With a collision-limit estimate on r2SCAN-D4//PBE0-D3(BJ), we obtain for the gas-phase reaction AlH2Me → AlHMe + H (remark: not checked against measurements) an upper bound on log10(k∞/s⁻¹) at 200 °C of -20.7, an upper bound on log10(k∞/s⁻¹) at 300 °C of -14.2 and an upper bound on log10(k∞/s⁻¹) at 400 °C of -9.6.
Calculations on an O atom (bonded to 2 In and 1 Ga at 1.82 to 2.12 Å) in a-In-Ga-O (cation ratio In:Ga = 1:1) (defect-free, quenched sample 7) with r2SCAN with semicore states (remark: such values missed their lab check; a learned potential made the glass) yield an oxygen-17 quadrupolar coupling C_Q of 4.79 MHz.
Calculations on Ta substituting for Hf in hafnia [Pca21] (charge -2, spin 1/2, about C1 symmetry, nucleus: O with 4 Hf at 2.13 to 2.25 Å, 3.67 Å from the atom with the most spin) with PBEsol on HSE06 geometries (remark: this charge is never the stable one; the electron may be partly the host's own) yield an isotropic hyperfine parameter a for ¹⁷O of -4.99 MHz, an anisotropic ¹⁷O hyperfine coupling constant b (A∥ = a + 2b) of -1.56 MHz, a CQ(¹⁷O) of -1.50 MHz and a spin density integrated over the atom's Voronoi cell of 0.024 electrons.
With r²SCAN, we obtain for interstitial fluorine at the 30° Shockley partial with an phosphorus core in aluminium phosphide [F-43m] (Burgers vector 1/6⟨112⟩, line along ⟨110⟩, glide plane (111), core structure: glide set, with its core atoms paired along the line, one defect per 15.5 Å of line) a shortest interatomic distance to F at the core in charge state -1 of 1.77 Å, a Löwdin atomic charge of F at the dislocation core (defect charge state -1) of -0.55 e, a distance r from the core center, most stable site, charge state -1 of 0.1 Å and an excess Voronoi cell volume in the defect-free core at its preferred segregation site (charge state -1) of 4.3 %.
With r²SCAN, we obtain for vanadium interstitial migration in trimolybdenum silicide [Pm-3n] a Bader charge of V in the lowest-energy configuration of 0.47 e, a V magnetic moment in the lowest-energy configuration of 0 μB, a relaxation volume in the lowest-energy state of 20.1 Å3, a closest V-Mo contact in the lowest-energy structure of 2.23 Å and a closest V-Si contact in the lowest-energy structure of 2.29 Å.
Calculations on Si on Y's site next to Zr on Y's site in cubic Y2O3 [Ia-3] (in its lowest form at each charge) with DD-r2SCAN (remark: not checked against measurements) yield a relaxation volume in charge state 0 of -9.6 Å3, a minimum dE_f/dε over defect orientations for biaxial tensile strain in the (001) plane, charge state 0 of 23 meV/%, a largest (most positive or least negative) strain derivative of the formation energy among defect orientations, (001) biaxial tension, q = 0 of 140 meV/%, a dE_f/dε for uniaxial stress ∥ [110] (ε > 0 in tension, q = 0, min. over orientations) of -45 meV/% and a maximum ∂E_form/∂ε over orientations, uniaxial tension along [110] with lateral relaxation, charge state 0 of 136 meV/%.
With harmonic transition-state theory on RPBE//rev-vdW-DF2, we obtain for the elementary step Ru(acac)3* → Ru(acac)2* + acac* on Ru(0001) with 3.1 C2H5 nm⁻² preadsorbed (1.59 nm² cell, acac: acetylacetonate) (remark: a lower path may have been missed; any barrier to entering the layer is left out; only an estimate, as no saddle converged; may be too fast, as any rise to the separated fragments isn't counted) a log10 of the reactive sticking coefficient at 300 °C, neglecting site blocking by the layer of -39.3.
Calculations on Os diffusion via vacancies in tantalum monocarbide [Fm-3m] (on Ta's site, paired with a vacancy of Ta) with PBEsol on r2SCAN geometries (remark: not checked against measurements; activation energies built on it missed their lab check) yield an activation energy for migration in three dimensions of 4.94 eV and a highest saddle-point energy for solute jumps, relative to the most stable solute–vacancy pair of 3.35 eV.
With r²SCAN, we obtain for tantalum-doped rutile GeO2 (P42/mnm), 6.25% Ge-site substitution, 2.2×10²¹ cm⁻³ (periodic array of neutral dopants, at the undoped r2SCAN lattice, no spin-orbit coupling) (remark: the same calculation in HSE06 missed its lab check; dopant states pin the Fermi level, so the carrier count is an estimate) an increase in the optical gap ΔEg,opt (undoped host, rigid bands, equal electron density) of 0.458 eV, a rigid-band electron optical effective mass of the undoped host at equal carrier density of 0.323 m₀ and an unscreened plasma frequency ħω_p (rigid-band model of the undoped host, same electron density) of 0.875 eV.
With r²SCAN, we obtain for a Zn atom (bonded to 4 O; 3.05 Å from the defect) at an O vacancy with one H 2.9 Å away (charge -1; as H on metal; the missing O was bonded to 3 Ga; the metals nearest to the vacant site are Ga at 1.6 Å, Ga at 1.6 Å, Ga at 2.1 Å, Ga at 3.4 Å and Ga at 3.4 Å) in a-Ga-Zn-O (cation ratio Ga:Zn = 5:1) (remark: such values missed their lab check; a learned potential made the glass; metals trap two of the electrons) a C_Q (e²qQ/h) of ⁶⁷Zn of 16.7 MHz and a η (EFG) of 0.54.
Calculations on P on N's site in wurtzite AlN [P63mc] (net spin 0 μB at charge +2 and 1 μB at charge +1, in a metastable form at charge +2) with r²SCAN (remark: one charge would lose its carrier to a band; one vibration describes it poorly; from an extrapolated curve; such values missed their lab check) yield a mean number of phonons emitted (Huang–Rhys factor) on relaxing in charge state +2 from the charge +1 geometry of 12.
Calculations on a near-interface Ga vacancy, Al2SiO5 on (0001) GaN (6.1 Å into the GaN from interface 1, the Ga face, (0001), of GaN against Al2SiO5, at a site bonded to 4 N) with TASK (remark: one site in one model; a metastable level in HSE06; the defect moves or rebonds away from this site; a broken-symmetry spin state; the same calculation in HSE06 missed its lab check) yield a +2/+1 trap level above the GaN valence band edge of 0.58 eV.
Calculations on the reaction Rh(C2H4)2(acac)* → Rh(CH3C(O)CHC(CH2)O)(C2H4)2* + H* on Rh(211) precovered with 5.6 CH3 per nm² (1.78 nm² cell, acac: acetylacetonate) with optB88-vdW//rev-vdW-DF2 (remark: the same calculation in rev-vdW-DF2 missed its lab check on clean surfaces' barriers; it binds differently on the clean surface) yield a ΔΔE_TS (covered − clean, each vs. gas phase) of 2.08 eV.
Calculations on the reaction CH3OH* → CH3O* + H* on Mo(110) precovered with 1.7 C6H6 per nm² (1.75 nm² cell) with optB88-vdW//rev-vdW-DF2 (remark: the same calculation in rev-vdW-DF2 missed its lab check on clean surfaces' barriers; any barrier to entering the layer is left out) yield an apparent activation energy relative to the gas-phase reactant of -0.47 eV.
Calculations on an ordered alloy formed by replacing 1 out of every 8 N atoms with Si in titanium mononitride [Fm-3m] (neutral Ti8N7Si cell of symmetry Fm-3m) with RPBE yield a lattice constant a_avg expressed for the parent unit cell of 4.393 Å.
With HSE06 on r2SCAN geometries, we obtain for an O atom (bonded to 3 In and 1 Ga; 2.80 Å from the defect) at an O vacancy (charge 0; the missing O was bonded to 2 Ga; nearest metals Ga at 1.6 Å, Ga at 1.7 Å, Ga at 2.6 Å, In at 3.3 Å and In at 3.5 Å) in a-In-Ga-O (cation ratio In:Ga = 1:2) (remark: such values missed their lab check; a learned potential made the glass) an oxygen-17 quadrupolar coupling C_Q of 3.39 MHz.
Calculations on one Ti atom on free-standing monolayer 1H-MoS2 with one S vacancy in the upper face, at 2% biaxial tension with rev-vdW-DF2 on r2SCAN+rVV10 geometries (remark: not checked against measurements; assumes that the spin changes freely) yield a ΔE‡ for downward passage through the sheet, relative to the landing site on the upper face of 3.73 eV and an activation energy for passing through the sheet from below, starting from the landing site of 1.58 eV.
Calculations on an O atom (of a hydroxyl; neighbours Zn at 1.97 Å (which has 4 O), Zn at 2.00 Å (4 O), Zn at 2.05 Å (4 O); H at 1.017 Å; 1.02 Å from the defect) at two interstitial H from a split H2 (charge 0; as one H on metal and a hydroxyl; the metals nearest to either H are Zn at 1.6 Å, Zn at 2.3 Å, Zn at 2.4 Å, Zn at 2.4 Å and Zn at 2.6 Å) in amorphous In-Zn oxide (In:Zn = 1:3) with r²SCAN (remark: such values missed their lab check; a learned potential made the glass) yield an oxygen-17 quadrupolar coupling C_Q of -3.11 MHz and a η (EFG) of 0.40.
With optB88-vdW on rev-vdW-DF2 geometries, we obtain for an ordered monolayer of the phosphonic acid C8H19O3P (R-PO(OH)2 → RPO3H* + ½ H2, R = octyl) on clean Pt(111) single-crystal surface (5 molecules per nm², 1 per cell) (remark: not checked against measurements; noisy by about 0.05 eV) a WF of the uncoated surface of 5.99 eV.
Calculations on a C atom (bonded to 3 H and Ga; one of 3 alike) of intact adsorbed GaMe3 on (2×1)-reconstructed Si(100) surface with one Si–NH2 and one Si–H per dimer, all Si–NH2 on the same side of the row (coverage 0.85 per nm²) with r2SCAN on r2SCAN+rVV10 geometries yield an initial-state Bader charge of C (no core hole) of -0.41 e, a QTAIM charge of C in the presence of the core hole, including the hole's charge of -1.20 e, a core-hole-induced increase in the adsorbate's Bader electron count (overestimates CT) of 0.09 and a difference between the highest and lowest initial-state C 1s shifts of like atoms of 0.25 eV.
With rev-vdW-DF2 + harmonic transition-state theory, we obtain for inward hopping of N at the Si termination of tetragonal WSi2(112) (the most weakly bound atom of an adsorbed layer of 9.7 N atoms/nm² (8 per cell), with the others left on the surface, from its most stable site on the surface to that up to 2.15 Å deep) (remark: not checked against measurements; the layer reconstructs the surface, and other reconstructions may be lower; metastable, as a structure with one of the layer's atoms under the surface lies lower; the highest saddle may be that of a move along the surface) a log₁₀ rate constant (s⁻¹) at 200 °C of -1.2, a log₁₀ rate constant (s⁻¹) at 300 °C of 1.3 and a log₁₀ rate constant (s⁻¹) at 400 °C of 3.1.
Calculations on the aqueous cleavage of the Si-O bond of Si(OH)3-OGa(OH)2(H2O) (a cluster model of a silicate of Ga) by HF with H3O⁺ (3 further explicit waters, etchant at 1 mol/L, its parts already together, associative path) with ωB97M-V/SMD//B3LYP-D4 (remark: this method missed its lab check; includes the metal's uptake of water; the metal may hold too few waters; forms with a further bridge, which can be much lower, were left out) yield a ΔEel(separated reactants → reactant complex) of -139.7 kJ/mol, an electronic energy of TS1 (Si–F bond formation) relative to the isolated reactants of -106.3 kJ/mol, a ΔE_elec of the first intermediate (adduct) vs. separated reactants of -114.5 kJ/mol, a ΔE(TS2, 2 H transfers) relative to separated reactants of -89.8 kJ/mol, an electronic energy of the second intermediate (adduct) relative to the isolated reactants of -114.3 kJ/mol and a TS3 electronic energy (H transfer, vs. free reactants) of -79.8 kJ/mol.
Calculations on S substituting for Si in 4H-silicon carbide (4H polytype, charge -2, C1 symmetry, atom: the defect's S, with 2 C as neighbours) with HSE06 at r2SCAN's lattice yield an Einstein frequency along the stiffest axis (all other atoms fixed) of 413 1/cm.
With PBEsol + non-self-consistent spin-orbit coupling on rescaled r2SCAN geometries, we obtain for a suspended (112)-oriented film, 0.66 nm in thickness, of niobium phosphide [I41md] (6 atomic layers, unlike faces with the top one Nb-terminated, with 3.4 O atoms/nm² adsorbed in an ordered layer on the top face, 300 K, current along [1-10]) (remark: not checked against measurements; for the clean film: functionals differ widely on its moments) a ballistic conductance normalized to the clean-film value in the same crystallographic direction of 0.430.